{"formula": "bare NiSi(010), in the setting Pnma, whose b is the shortest axis", "case": "surface Si atom (bonded to 4 Ni, and to S of the adsorbate; level with the adsorbate-free surface's top heavy atom) beside reacted EtSH (split into C2H5S (on Si) and H (on Si)), coverage 0.89 per nm²", "xc": "r2SCAN+rVV10", "remark": "the thin slab distorts; the surface is metastable, as it has a lower form; other products may be lower", "distance from Si to its nearest bonded Ni neighbour [Å]": 2.27, "largest bonded Si–Ni distance [Å]": 2.34, "length of the Si-S bond to the adsorbed species [Å]": 2.32}